DFT-r2SCAN predicts that LiNpF6 (space group Fm-3m) has a magnetisation μ_0M of 0.17 T.